Simulation summary

formula  case  method  remark  log10 of the fractional coverage of physisorbed or chemisorbed intact molecules in equilibrium with the gas at 250 °C, not counting reactions
Mo(110), with half a layer of O in threefold hollows (2×1)  H2 adsorbed, 1.12 nm² cell, gas at 10 Pa  transition-state theory on r²SCAN+rVV10  not checked against measurements  -9.5
clean (100) surface of TiN  1,2,4-triazole adsorbed, surface cell area 1.16 nm², p = 10 Pa  transition-state theory on r²SCAN+rVV10  not checked against measurements  -2.3